Compound & Symmetry & Functional & Remark & Energy relative to the composition-weighted average of Ba4BiAs and Ba4BiP in their Cmcm forms [meV per atom] \\
\hline
Ba8Bi2AsP & No. 38 & DFT (PBE) & doubtful: the cell and its end members may not have kept one structure & 0.021 \\